We ran vdW-DF2 on atomic F adsorbed on bare Ir(111) (coverage 0.98 per nm²) and found that its closest bonding distance of adsorbate F to surface Ir is 2.00 Å.